Computed values

compound & space group & method & result & lab value \\
\hline
cubic LiMgP & P$\bar{4}$3m & r²SCANh & magnetic moment 0.0 μB/atom & - \\
TmAgTe2 & R3m & r²SCAN+rVV10 & formation energy -1.0 eV/atom & - \\
tetragonal ordered KI$_{0.5}$Cl$_{0.5}$ & P4/mmm & r²SCAN & volume 33 Å³/atom & - \\
Cs2PdI5 & P4/mmm & HSE06 & computed band gap 0.1 eV & - \\
tetragonal H$_2$Si$_3$O$_6$ & P4$_3$2$_1$2 & r²SCAN & density 2.41 g/cm³; energy above competing phases 76 meV/atom; cohesive energy 5.64 eV/atom & - \\
rhombohedral FeRhO$_3$ & R$\bar{3}$ & r²SCAN+U & density 6.57 g/cm³; energy above competing phases 45 meV/atom & - \\
rhombohedral lead metasilicate (PbSiO$_3$) & R$\bar{3}$ & r²SCAN+rVV10 & shear modulus 38 GPa; Young's modulus 92 GPa & PbSiO3 (amorphous): Young's modulus 44.08 GPa \\
Cs2CrS2 & Ibam & r²SCAN+rVV10 & density 3.99 g/cm³; energy above competing phases 6 meV/atom; cohesive energy 3.46 eV/atom & - \\
orthorhombic LiFeSe$_2$ & Pna2$_1$ & r²SCAN & density 3.95 g/cm³; cohesive energy 3.62 eV/atom & - \\
LiScBe2Si2 & P-3m1 & r²SCAN & volume 13 Å³/atom & - \\
trigonal LiCrS$_2$ & P$\bar{3}$m1 & PBE & formation energy -1.0 eV/atom & - \\
K2HgSnS4 & I-42m & HSEsol & volume 25 Å³/atom & - \\
K2TiTeS2 & Cmcm & HSEsol & formation energy -1.4 eV/atom & - \\
orthorhombic Mg$_3$CrN$_4$ & Pmn2$_1$ & r²SCAN & volume 12 Å³/atom & - \\
orthorhombic Sr$_4$V$_3$O$_9$ & Immm & PBE & magnetic moment 0.0 μB/atom & - \\
KNi4Se2 & Cmmm & r²SCAN+rVV10 & computed band gap 0.0 eV & - \\